With DFT-r2SCAN, we obtain for a neutral Li interstitial in TiBiAl2O6 in R3 (40-atom cell) a spin polarization near the Fermi level of 96.15 %, a net magnetic moment of the simulation cell (spin only) of 5 μ_B and a largest local spin magnetic moment μ_spin of 0.951 μ_B. Calculations on the (100) surface of MgPt₂Si₂ (magnesium platinum silicide) in C2/m, monoclinic (9.9 Å thick) with r2SCAN-L yield a density of states within about 0.2 eV of the Fermi energy of 0.262 states/eV per atom. With DFT (LDA), we obtain for NbW4Mo in C2/m a theoretical band gap of 0.00 eV. Calculations on LiBS2 in I-42d with DFT-PBEsol yield a formation energy of -0.86 eV/atom. Calculations on a Pd(Ru) center in YRuSi (yttrium ruthenium silicide) in P4/nmm, tetragonal (1 in every 8 substituted) with DFT-r2SCAN yield a substitution energy of -0.23 eV. Calculations on a Mg(Na) center in CsNaPH in P3m1, trigonal (1 in every 9 substituted) with DFT-r2SCAN yield a net magnetic moment of the simulation cell (spin only) of 1 μ_B. Calculations on Ca₃PdGa₃Ge₂ (calcium palladium gallium germanide) in P-62m, hexagonal with DFT-PBEsol yield a theoretical band gap of 0.00 eV. Calculations on Sr substituting for Ti (site 2 of 2) in D024 TiPt3 in P63/mmc (1 in 12) with DFT-PBEsol yield a density of states within about 0.4 eV of the Fermi energy of 0.482 states/eV per atom.